DFT results

1. hexagonal GeAs2O7 in P63/m: SevenNet-0+D3(BJ) (machine-learned potential) (remark: without LO-TO splitting) highest zone-center phonon frequency 1016 cm⁻¹
2. trigonal Pt2Al3 in P-3m1: PBEsol (remark: without LO-TO splitting) highest zone-center phonon frequency 357 cm⁻¹
3. trigonal LiGeBiS3 in P3m1: GAM (remark: without LO-TO splitting) highest zone-center phonon frequency 283 cm⁻¹
4. tetragonal Ru4IrCoSi2 in P-4m2: SevenNet-l3i5 (machine-learned potential) (remark: doubtful: it relaxed to a cell whose proportions differ from the given one's by over 8%; without LO-TO splitting) highest zone-center phonon frequency 305 cm⁻¹